Calculated properties

stibnite Sb2S3, phosphorus at an interstitial site (P_i) by DD-RSH-CAM (remark: a lower state may be missing; an unsure finite-size correction; this method missed its lab check) => transition level ε(+5/+3) measured from the VBM 0.66 eV, transition level ε(+5/+3) measured down from the CBM 1.15 eV
HCl on Si-terminated Mo3Si(110) with 11.8 N atoms per nm² preadsorbed, 1.35 nm² cell by rev-vdW-DF2 (remark: the surface itself rearranges; the layer rearranges into a lower form than its reference; an adsorbed state may be short-lived; may include a further rebuilding of the surface) => sum of net atomic Bader charges over the adsorbate -0.06 e, work-function difference between the surface with and without the adsorbate 0.22 eV, highest harmonic vibrational frequency of the adsorbate 2493 1/cm